Computed values

[r²SCAN+rVV10] amorphous Ag20Ge12Si11S57 (remark: a learned potential made the glass; its conductivities tend to be high): 300 K min. thermal conductivity (Cahill-Pohl) = 0.47 W m-1 K-1, Cahill minimum lattice thermal conductivity κ_min at high temperature = 0.49 W m-1 K-1, longitudinal sound velocity v_l = 3.47 km/s, v_T = 1.74 km/s
[r²SCAN] amorphous germanium niobium oxide (Nb/(Ge+Nb) = 0.46) (remark: a learned potential made the glass): zero-frequency dielectric constant = 10.026
[r²SCAN+rVV10] a-AlSiON (26.4 at.% Al, 16.2 at.% Si, 28.7 at.% O and 28.7 at.% N) (remark: a learned potential made the glass): Born effective charge averaged over Al atoms = 2.77 e, Born effective charge averaged over N atoms = -2.33 e, Born effective charge averaged over O atoms = -1.99 e, Born effective charge averaged over Si atoms = 3.15 e
[r²SCAN+rVV10] a-SiCN (atomic ratio Si:C:N = 33:39:28, mass density 3.075 g cm⁻³) (remark: a learned potential made the glass): elastic modulus (E) = 300.458 GPa, average atomic coordination = 3.528, average bond length = 1.715 Å, formation energy = -0.214 eV/atom, pressure = 5.896 GPa
[r²SCAN+rVV10] a-Zr-Ti-O (cation ratio Zr:Ti = 77:23) (remark: a learned potential made the glass; this method failed its lab check; its conductivities tend to be low): Allen-Feldman thermal conductivity at 300 K = 1.10 W m-1 K-1, thermal diffusivity D at T = 300 K = 0.421 mm²/s
[r²SCAN] amorphous tin aluminum germanium oxide (Al/(Sn+Al+Ge) = 0.38, Ge/(Sn+Al+Ge) = 0.07) (remark: a learned potential made the glass): zero-frequency dielectric constant = 13.046
[r²SCAN] amorphous Ta74Si26 (remark: a learned potential made the glass): harmonic c_V at 100 K = 0.109 J g⁻¹ K⁻¹, harmonic c_V at 150 K = 0.135 J g⁻¹ K⁻¹, harmonic c_V at 200 K = 0.150 J g⁻¹ K⁻¹, harmonic c_V at 250 K = 0.158 J g⁻¹ K⁻¹, harmonic c_V at 300 K = 0.163 J g⁻¹ K⁻¹, harmonic c_V at 400 K = 0.169 J g⁻¹ K⁻¹
[r²SCAN+rVV10] a-Ge–As–Se (30 at.% Ge, 5 at.% As and 65 at.% Se) (remark: a learned potential made the glass; this method failed its lab check; its conductivities tend to be low): κ_AF(100 K) = 0.137 W m-1 K-1, κ_AF(150 K) = 0.147 W m-1 K-1, κ_AF(200 K) = 0.152 W m-1 K-1, κ_AF(250 K) = 0.155 W m-1 K-1, κ_AF(400 K) = 0.158 W m-1 K-1, κ_AF(500 K) = 0.159 W m-1 K-1
[r²SCAN] a-SrTiO (atomic ratio Sr:Ti:O = 20:20:60), electrons trapped by the film itself, site average (remark: the same calculation in HSE06 failed its lab check; a learned potential made the glass): (0/1-) level relative to the valence band maximum = 3.41 eV, (1-/2-) level relative to the valence band maximum = 3.94 eV, (0/2-) level relative to the valence band maximum = 3.67 eV
[r²SCAN+rVV10] amorphous Si38Hf36La26 oxide (remark: a learned potential made the glass): electronic contribution to the dielectric constant = 3.47, zero-frequency dielectric constant = 13.7
[r²SCAN+rVV10] amorphous indium magnesium gallium tungsten oxide (Mg/(In+Mg+Ga+W) = 0.24, Ga/(In+Mg+Ga+W) = 0.08, W/(In+Mg+Ga+W) = 0.07) (remark: a learned potential made the glass): density = 6.222 g/cm³, elastic modulus (E) = 107.507 GPa, mean cation coordination number = 5.398, average bond length = 2.095 Å, formation energy = -2.071 eV/atom
[r²SCAN+rVV10] a-SiAlYON (19.7 at.% Si, 13.3 at.% Al, 4.9 at.% Y, 52.8 at.% O and 9.3 at.% N) (remark: a learned potential made the glass): harmonic c_V at 100 K = 0.224 J g⁻¹ K⁻¹, harmonic c_V at 150 K = 0.367 J g⁻¹ K⁻¹, harmonic c_V at 200 K = 0.489 J g⁻¹ K⁻¹, harmonic c_V at 250 K = 0.590 J g⁻¹ K⁻¹, harmonic c_V at 300 K = 0.672 J g⁻¹ K⁻¹, harmonic c_V at 400 K = 0.792 J g⁻¹ K⁻¹
[r²SCAN] Ta–Nb–Al amorphous alloy (59 at.% Ta, 23 at.% Nb and 18 at.% Al) (remark: a learned potential made the glass; some cells are partly ordered): Kubo-Greenwood resistivity at 300 K = 149 μΩ·cm
[r²SCAN+rVV10] amorphous aluminum lanthanum silicon oxide (La/(Al+La+Si) = 0.26, Si/(Al+La+Si) = 0.07) (remark: a learned potential made the glass): density = 4.099 g/cm³, elastic modulus (E) = 101.624 GPa, mean cation coordination number = 4.970, average bond length = 2.043 Å, formation energy = -3.366 eV/atom
[r²SCAN+rVV10] a-SiZrMgON (25.6 at.% Si, 7.4 at.% Zr, 5.8 at.% Mg, 39.8 at.% O and 21.4 at.% N) (remark: a learned potential made the glass): harmonic c_V at 500 K = 0.817 J g⁻¹ K⁻¹, harmonic c_V at 600 K = 0.866 J g⁻¹ K⁻¹
[r²SCAN] a-TiO (atomic ratio Ti:O = 33.3:66.7), point defect Al_i, site average (remark: the same calculation in HSE06 failed its lab check; a learned potential made the glass): (3+/2+) level relative to the valence band maximum = 2.75 eV, (2+/1+) level relative to the valence band maximum = 2.84 eV